Simulation summary

According to HSE06 on r2SCAN geometries, an O atom (bonded to 2 In and 2 Zn; 3.96 Å from the defect) at an O vacancy (charge 0; the missing O was bonded to 1 In and 3 Zn; nearest metals In at 1.5 Å, Zn at 2.0 Å, Zn at 2.1 Å, Zn at 2.2 Å and Ga at 3.9 Å) in amorphous InGaZnO4 (remark: such values missed their lab check; a learned potential made the glass) has a NQCC C_Q for ¹⁷O of 3.26 MHz.
At the r2SCAN level, interstitial Au in monoclinic HfO2 [P21/c] (net spin 0 μB at charge +3 and 1 μB at charge +2) (remark: one charge is never the lowest (negative U); this method missed its lab check) shows a (3+/2+) triple donor level above the valence band of 1.45 eV and a (3+/2+) triple donor level below the conduction band of 3.13 eV.
At the r2SCAN + T-matrix and Boltzmann transport level, the point defect Ce_Al in alpha-alumina (charge state +1, free-carrier scattering neglected, directionally averaged) (remark: this method missed its lab check on dopants that give free carriers; the defect's scattering is probably a little low; may not be converged in the phonon mesh) shows a lattice thermal conductivity at 300 K for a defect concentration of 1 × 10¹⁷ cm⁻³ of 39.5 W/m-K, a lattice thermal conductivity (LTC) with 1 × 10^18 defects/cm^3 at T = 300 K of 39.0 W/m-K, a kL (300 K, defect conc. 1e19 cm⁻³) of 36.3 W/m-K, a kph (300 K, defect conc. 1e20 cm⁻³) of 25.8 W/m-K and a phonon heat conductivity for 1 × 10²¹ defects per cubic centimeter at 300 K of 10.7 W/m-K.
According to HSE06, the point defect Nb_Si in zirconium silicate (ZrSiO4) [I4_1/amd] (remark: this method missed its lab check on levels) has an emission FWHM at 300 K for hole capture in charge state 0 of 0.76 eV.
At the r2SCAN ΔSCF on r2SCAN+rVV10 geometries level, a C atom (in CH3AlCl; bonded to 3 H and Al) of reacted AlMe2Cl (split into CH3AlCl (on Si) and CH3 (on Si)) on bare Si(100) slab with p(2×2) dimer buckling (at a coverage of 0.85/nm²) (remark: its lab check passed, but had no case like this; other products may be lower) shows a C 1s core-level binding energy (CLBE, from the surface's pre-adsorption vacuum level, aligned to one measured peak) of 287.84 eV.
According to HSE06-D3//r2SCAN+rVV10, SiH4 on chlorinated rutile TiO2(110) (2.6 terminal Cl and 2.6 bridging Cl per nm²) (molecularly adsorbed at 0.87 per nm²) (remark: not checked against measurements; depends on the slab's thickness; at best metastable, as a reacted form is lower in r2SCAN+rVV10) has an E_slab+ads − E_slab − E_ads,free of -0.68 eV.
At the PBEsol ΔSCF on r2SCAN geometries level, the Mg_Si–H_i pair in alpha-quartz silica (charge -1, atom: O with 1 H at 0.99 Å, 1 Si at 1.64 Å and 1 Mg at 2.07 Å, 1.0 Å from the defect) (remark: such values missed their lab check) shows an EB(O 1s) − EB(O 1s, perfect crystal) of 0.00 eV.
At the transition-state theory with Eckart tunneling on r2SCAN-D4//ωB97X-D3(BJ) level, the vapor-phase conversion of HfI4 to Hf(N(CH3)2)I3 by ligand exchange with SiH3N(CH3)2 (byproduct SiH3I) (remark: not checked against measurements) shows a decadic logarithm of the reaction rate constant in cm³ per molecule per second at 100 °C in the high-pressure limit of -22.1, a decadic logarithm of the reaction rate constant in cm³ per molecule per second at 200 °C in the high-pressure limit of -20.7, a decadic logarithm of the reaction rate constant in cm³ per molecule per second at 300 °C in the high-pressure limit of -19.8 and a decadic logarithm of the reaction rate constant in cm³ per molecule per second at 400 °C in the high-pressure limit of -19.1.
According to r2SCAN+rVV10, F2 adsorbed on the clean Si-Co-Si-terminated CoSi2(111) surface (coverage 0.91 per nm², reacted: split into 2 × F (on Si), 1 F-F bond opened) has a Bader charge of the adsorbate, summed over its original atoms of -1.75 e and a change in surface work function due to the adsorbate of 0.13 eV.
At the HSE06 on r2SCAN+rVV10 geometries level, oxygen-deficient wurtzite Zn0.67Mg0.33O (2.08% of O sites vacant, no charge compensation) (zero stress, single Zn32Mg16O47 SQS, lowest-energy unconstrained switching path found, 48 f.u. reversed) (remark: not checked against measurements; its saddle is one of uniform reversal) shows an energy barrier for polarization reversal of 70.3 meV per formula unit.
According to PBEsol (partly with r2SCAN force constants) + T-matrix and Boltzmann transport, the point defect As_In in zincblende indium phosphide (neutral charge state, defect density 1×10²⁰ cm⁻³) (remark: the same calculation in r2SCAN missed its lab check; from a small supercell, whose images affect the defect strongly) has a lattice contribution to thermal conductivity at 300 K including boundary scattering with Lb = 20 nm of 3.31 W/m-K, a lattice contribution to thermal conductivity at 300 K including boundary scattering with Lb = 100 nm of 6.12 W/m-K and a lattice contribution to thermal conductivity at 300 K including boundary scattering with Lb = 1000 nm of 9.49 W/m-K.
At the RPBE ΔSCF on r2SCAN+rVV10 geometries level, a Hf atom (bonded to 3 N and 5 C, and to N of the surface) of intact adsorbed HfCp(NMe2)3 on bare cubic TaN(100), distorted (coverage 0.65 per nm²) (remark: its lab check passed, but had no case like this; the thin slab distorts; the surface is metastable, as it has a lower form; the slab is probably too thin, so it may be 0.4 eV off; its calibration, in a metal, may not carry over; a bond of the surface opens; less sure for a transition metal in a compound) shows a Hf 4f7/2 BE (vs. EF, one-point calibration to experiment) of 15.63 eV.
At the HSE06 level, interstitial O in amorphous In-Ga oxide (In:Ga = 1:2) (at a site where it rests at charge 0 as a peroxide ion, with O bonded to Ga at 1.83 Å, In at 2.26 Å, and O bonded to In at 2.14 Å, In at 2.45 Å, Fermi level at the conduction band minimum, against ½O2) (remark: a learned potential made the glass; not checked against measurements, and a related check on crystals missed; a single hole may be bound too weakly; one site in one model; includes a lasting rearrangement of the glass) shows an E_form, charge state -1 of 0.14 eV.
At the rev-vdW-DF2 level, an antiparallel bilayer of boron phosphide on MoS2 sliding from AbA Ba to AbA Cb stacking (sites lettered from the bottom, anions in capitals, strained to a common lattice) (remark: not checked against measurements) shows a lattice parameter a of 3.188 Å, a change in the electrostatic potential offset (upper vacuum plateau minus lower) of 135.6 mV and a 2D switchable OOP polarization (half the absolute change in dipole moment per area) of 0.600 pC/m.
At the r2SCAN level, an H atom (of a hydroxyl; nearest O at 0.997 and 1.74 Å; its O has In at 2.26 Å (which has 5 O), In at 2.27 Å (6 O), In at 2.31 Å (4 O)) at an O vacancy holding two H (charge +2; as one H on metal and a hydroxyl; the missing O was bonded to 3 In; nearest metals In at 2.0 Å, In at 2.2 Å, In at 2.2 Å, Ga at 3.0 Å and Zn at 3.1 Å) in amorphous In-Ga-Zn-O (In:Ga:Zn = 4:2:3) (remark: such values missed their lab check, which had only other elements; a learned potential made the glass) shows a ²H C_Q of 0.201 MHz and a quadrupolar asymmetry of 0.07.
According to optB88-vdW//rev-vdW-DF2, the reaction Mo((CH3)3CN)2(N(CH3)2)2* → Mo((CH3)3CN)(N(CH3)2)2* + (CH3)3CN* on Mo(110) precovered with 3.4 N(CH3)2 per nm² (1.75 nm² surface supercell) (remark: the same calculation in rev-vdW-DF2 missed its lab check on clean surfaces' barriers; it binds differently on the clean surface) has a transition-state destabilization relative to the clean surface, both energies referenced to the gas (positive = less stable) of 4.65 eV.
At the r2SCAN-D4//ωB97X-D3(BJ) level, the gas-phase reaction MoOF4 + Si(NH2)(OSiH3)3 → MoO(NH2)F3 + SiF(OSiH3)3 (second reactant: a molecular model of an amino group on oxide; surface modeled: silicon oxynitride) (remark: not checked against measurements) shows an enthalpic barrier at 298 K from infinitely separated reactants along the singlet reaction path of -12.0 kJ/mol.
At the CCSD(T)//ωB97X-D3(BJ) level, the gas-phase dissociative electron attachment e⁻ + MoCl2(NH2) → MoCl2⁻ + NH2 (remark: not checked against measurements) shows a thermodynamic threshold (T = 0 K) of 1.24 eV.
According to harmonic transition-state theory on RPBE//rev-vdW-DF2, the reaction cyclo[C(C(C)(CH2))CHCHC(CO)CHCH]* → cyclo[C(CC)CHCHC(CO)CHCH]* + CH2* on Ru(10-11) has a 200 °C forward rate constant, log10(k/s⁻¹) of 3.4, a 300 °C forward rate constant, log10(k/s⁻¹) of 5.1, a 400 °C forward rate constant, log10(k/s⁻¹) of 6.4 and a log10 kb (s⁻¹ per site, unit coverages) at 300 °C of 4.7.
According to HSE06, Sn-doped polar orthorhombic (Pca2_1) HfO2 with Sn on 6.25% of the cation sites and uncompensated vacancies on 3.12% of the O sites (σ = 0, single SQS configuration, Hf30Sn2O62) (remark: not checked against measurements) has a calculated band gap Eg (counting any defect levels) of 3.59 eV.
According to LAK, L12 ScIr3 [Pm-3m] (r2SCAN structure) has a resistivity–mean free path product, constant-λ approximation of 6.34 ×10⁻¹⁶ Ω m².
At the r2SCAN level, an O atom (of a hydroxyl; neighbours Ga at 1.84 Å (which has 4 O), Zn at 2.15 Å (4 O), In at 2.64 Å (5 O); H at 0.994 Å; 0.99 Å from the defect) at interstitial H (charge -1; as a hydroxyl; nearest metals Ga at 2.3 Å, Zn at 2.6 Å, Ga at 2.7 Å, Zn at 2.9 Å and Zn at 3.3 Å) in amorphous In-Ga-Zn oxide (In:Ga:Zn = 1:3:2) (remark: such values missed their lab check; a learned potential made the glass; metals trap two of the electrons, and in HSE06 such forms are almost never as stable as charge +1) shows a NQCC C_Q for ¹⁷O of 6.73 MHz and a quadrupolar asymmetry of 0.61.
At the ωB97M-V//ωB97X-D3(BJ) level, the gas-phase dissociative ionization e⁻ + MoOCl4 → MoCl4 + O⁺ + 2 e⁻ (remark: not checked against measurements) shows a thermodynamic threshold (T = 0 K) of 18.12 eV.
At the a collision-limit estimate on ωB97M(2)//PBE0-D3(BJ) level, the gas-phase reaction Hf(NMe2)3(SH) → Hf(NMe2)3 + SH (remark: not checked against measurements) shows an upper limit of log10 k∞ (k∞ in s⁻¹) at 200 °C of -29.7, an upper limit of log10 k∞ (k∞ in s⁻¹) at 300 °C of -21.5 and an upper limit of log10 k∞ (k∞ in s⁻¹) at 400 °C of -15.7.
According to RPBE//rev-vdW-DF2, loss of one H atom from adsorbed CH2CH to the surface, forming CH2C* and H*, on Si-terminated MoSi2(112) in the tetragonal phase (remark: not checked against measurements; the surface itself rearranges) has a reaction energy at infinite separation of the adsorbed species of 0.10 eV.
According to HSE06//r2SCAN+rVV10, the reaction HF(g) → HF(surface, split or whole) on β-Si3N4(0001) with 6.0 F and 6.0 NH per nm², after adsorbing 1.3 HF per nm² (1.50 nm² cell) (remark: not checked against measurements; a rebuilt layer, which a real surface needn't reach) has a ΔEr averaged over coverage from 0 to this value of -0.77 eV and an interval-averaged reaction energy (coverage from 0.7/nm² to the current coverage) of -1.34 eV.
At the r2SCAN level, oxygen at the coincidence-lattice interface between the (001) faces of W and TiN (solute at an W site, 1.2 Å from the interface plane, 0.80 nm² of interface per solute atom, matching 8:9 surface unit cells, rotated 45°, TiN at -0.2% and -0.2% strain) (remark: not checked against measurements; an idealized interface, with no sites tried inside the TiN; the solute relaxes over 1 Å off that site) shows a segregation energy with respect to the interstitial solute in bulk W (negative if bound) of -3.53 eV.
According to PBEsol on HSE06 geometries, the As_Si–V_C pair in 4H-silicon carbide (4H polytype, charge +2, spin 1/2, on the hexagonal site of C and the hexagonal site of Si, about C3v symmetry, nucleus: Si with 4 C at 1.87 to 1.93 Å, 5.33 Å from the atom with the most spin, mean of 6 alike) has a Voronoi atomic spin population ρ of 0.003 electrons.
At the RPBE level, diffusion of the Si self-interstitial along the (101) twin boundary in MnP-type NiSi (remark: not checked against measurements; the defect's lowest form includes an antisite, and might come apart) shows a segregation energy relative to the same defect in bulk NiSi (negative = favourable) of -2.63 eV.
According to ωB97M-V/C-PCM//B3LYP-D4, Si-Si scission by F⁻(aq) (Si model cluster: Si(OH)3-SiH3) (no further explicit waters, etchant at 1 mol/L, associative path) (remark: this method missed its lab check; with so few waters the separated reactants lie too high, so the etchant seems too reactive) has a free energy of activation ΔG_act (25 °C, max. rise from reactants or any prior minimum) of 18.1 kJ/mol and a lg(k/s⁻¹) per bond from Eyring theory at 25 °C and c(etchant) = 1 mol/L of 9.6.
At the r2SCAN level, P at the coincidence interface of Cu(111) with Ta-terminated WC-type TaN(0001) (one solute atom per 0.66 nm², matched at 4:3 surface cells, rotated by 30°, TaN strained by -0.6% and -0.6%) (remark: not checked against measurements; an idealized interface, with no sites tried inside the TaN; the host has moments that may be an artifact; the conductor would break within itself first) shows a free-surface segregation energy of a substitutional solute in copper, segregated to the Cu fracture surface (negative if bound) of -1.02 eV.
According to HSE06 (partly with r2SCAN force constants) + T-matrix and Boltzmann transport, the point defect As_Ge in diamond-cubic germanium [Fd-3m] (net charge +1 per defect, number density 1 x 10^20/cm^3, scattering by free charge carriers excluded) (remark: the same calculation in r2SCAN missed its lab check on dopants that give free carriers) has a κ_lat at 300 K with the defects modeled as pure mass disorder of 66.5 W/m-K and a κ_lat at 300 K with the defect modeled as a pure force-constant perturbation of 63.9 W/m-K.